Calculated properties

formula & symmetry & case & functional & remark & substitutional energy [eV] \\
\hline
HfTiC2 & R-3m & Ag substituting for Ti, 1 in 7 & LAK & doubtful: it includes the strain energy of another functional's geometry & 7.49 \\
PtPdSe4 & P21/c & P substituting for Se (site 2 of 2), 1 in 16 & rev-vdW-DF2 & - & -0.24 \\
TiO2-II & Pbcn & N substituting for O, 1 in 16 & SevenNet-0 (machine-learned potential) & - & 4.38 \\
WMoO6 & P4mm & F substituting for O (next to 1 W), 1 in 24 & PBE & doubtful: it includes the strain energy of another functional's geometry & -1.25 \\
RuVTiC & P$\bar{3}$m1, trigonal & B substituting for C (B$_{C}$) (next to 6 Ti), 1 in 8 & PET-OMAD-S (machine-learned potential) & - & 1.60 \\
Ta3NbN4 & Pmm2 & Zr substituting for Ta (site 2 of 3), 1 in 12 & PBE & - & -0.20 \\
ordered Ga$_{0.5}$Al$_{1.5}$O$_3$ & R3, rhombohedral & Zn substituting for Ga (ZnGa), 1 in 4 & RPBE & doubtful: it includes the strain energy of another functional's geometry & 2.43 \\
NbTaO$_5$ & P2/m, monoclinic & H substituting for O (HO) (site 2 of 6), 1 in 20 & SevenNet-0 (machine-learned potential) & - & 3.54 \\